Computed values

With r2SCAN+rVV10//rev-vdW-DF2, we obtain for the bond scission of adsorbed POF3 that gives PF3* and O* on rhodium (100) (remark: the same calculation in rev-vdW-DF2 missed its lab check) an energy barrier for the surface reaction from the adsorbed initial state of 0.22 eV and an ETS relative to the gas-phase reactant of -0.84 eV. Calculations on the dissociation step *Al(CH3)3F → *Al(CH3)2F + *CH3 on the (110) facet of RuAl terminated by both Al and Ru with rev-vdW-DF2 (remark: this method missed its lab check; a bond is so stretched that an adsorbate may be little more than its pieces) yield an energy barrier for the surface reaction from the adsorbed initial state of 0.08 eV. Calculations on N2H4(ad) → NH2NH(ad) + H(ad) on EtCp/Ru(10-15) (EtCp precoverage 1.8 × 10¹⁴ cm⁻²) (lateral cell area: 1.69 nm²) with RPBE//rev-vdW-DF2 yield an energy barrier for the surface reaction from the adsorbed initial state of 0.82 eV and a reverse activation energy relative to the separately adsorbed products of 1.44 eV. Calculations on the reaction Al(EtCp)Cl2* → AlCl2* + (EtCp)* on Al-terminated NiAl(100) with r2SCAN+rVV10//rev-vdW-DF2 (remark: the same calculation in rev-vdW-DF2 missed its lab check; an adsorbate's ring lies on the surface, and has nearly left its metal) yield an energy barrier for the surface reaction from the adsorbed initial state of 0.09 eV. With RPBE//rev-vdW-DF2, we obtain for the reaction IrCp(CO)2* → IrCp(CO)* + CO* on Ir(111) precovered with 1.9 (Cp) per nm² (1.61 nm² cell) (remark: an adsorbate's ring lies on the surface, and has nearly left its metal; the layer has a lower arrangement that the search missed; the top lies below the separated reactants or products) an energy barrier for the surface reaction from the adsorbed initial state of -0.50 eV. With r2SCAN+rVV10//rev-vdW-DF2, we obtain for the surface reaction Ni(CH2CHCH2)2* → Ni(CH2CHCH2)(CH2CHCH)* + H* on the Ni-terminated δ-Ni2Si(100) surface (axes b < a < c) (remark: the same calculation in rev-vdW-DF2 missed its lab check) an energy barrier for the surface reaction from the adsorbed initial state of 0.75 eV. Calculations on the reaction SiH3Cl* → SiH2Cl* + H* on Ni/Si-terminated NiSi(111) with 1.9 dmap (1-dimethylamino-2-propoxide) per nm² preadsorbed (1.54 nm² cell, dmap: 1-dimethylamino-2-propoxide) with RPBE//rev-vdW-DF2 (remark: the layer has a lower arrangement that the search missed; the reactant is unbound in this method, so this means little) yield an energy barrier for the surface reaction from the adsorbed initial state of 0.17 eV. Calculations on MoO2I2* → MoOI2* + O* on Mo(110) with 10.7 × 10¹⁴ O atoms/cm² present beforehand (lateral cell area: 1.12 nm²) with rev-vdW-DF2 (remark: this method missed its lab check on clean surfaces' barriers; the layer rearranges into a higher form than its reference, and a lower one may exist; it may split as it lands; the layer has a lower arrangement that the search missed; the barrier may be far too high, as the path may not begin at the reactant's lowest pose) yield an energy barrier for the surface reaction from the adsorbed initial state of 0.63 eV. Calculations on the reaction Co(tmeda)Cl2* → Co(CH3N(CH2)CH2CH2N(CH3)CH3)Cl2* + H* on Si-terminated CoSi2(111) precovered with 8.1 H per nm² (1.49 nm² cell, tmeda: tetramethylethylenediamine) with optB88-vdW//rev-vdW-DF2 (remark: the same calculation in rev-vdW-DF2 missed its lab check on clean surfaces' barriers; an adsorbed state may be short-lived; it may split as it lands; the layer has a lower arrangement that the search missed; the barrier may be far too high, as the path may not begin at the reactant's lowest pose) yield an energy barrier for the surface reaction from the adsorbed initial state of 2.42 eV. With optB88-vdW//rev-vdW-DF2, we obtain for the reaction Al(Cp)* → Al* + (Cp)* on Al-terminated Ni2Al3(10-11) (remark: the same calculation in rev-vdW-DF2 missed its lab check) an energy barrier for the surface reaction from the adsorbed initial state of 0.22 eV and an ETS relative to the gas-phase reactant of -1.47 eV. With r2SCAN+rVV10//rev-vdW-DF2, we obtain for the reaction AlH2(N(CH3)2)* → AlH(N(CH3)2)* + H* on Al/Cu-terminated η2-CuAl(001) (axes b < c < a) (remark: the same calculation in rev-vdW-DF2 missed its lab check) an energy barrier for the surface reaction from the adsorbed initial state of 0.69 eV and an ETS relative to the gas-phase reactant of -2.21 eV. Calculations on NH2* → NH* + H* on N-precovered, Si-terminated tetragonal WSi2(112) (7.2 N/nm²) (lateral cell area: 1.24 nm²) with rev-vdW-DF2 (remark: this method missed its lab check on clean surfaces' barriers; the surface itself rearranges) yield an energy barrier for the surface reaction from the adsorbed initial state of 1.58 eV, a reverse activation energy relative to the separately adsorbed products of 1.61 eV and a transition-state energy relative to that on the clean surface, both referenced to the gas phase of -0.20 eV.